Computed values

LAK on r²SCAN geometries gives an O atom (bonded to 3 In; 3.25 Å from the defect) at interstitial H (charge -1; as a hydroxyl; nearest metals Ga at 2.4 Å, Zn at 2.5 Å, In at 3.1 Å, Ga at 3.4 Å and Zn at 3.6 Å) in amorphous InGaZnO4 with a low mass density of 5.53 g cm⁻³ (remark: such values missed their lab check; a learned potential made the glass; metals trap two of the electrons, and in HSE06 such forms are almost never as stable as charge +1; includes a lasting rearrangement of the glass; the sign means little, as η is near 1) a ¹⁷O quadrupolar coupling constant C_Q of 3.05 MHz.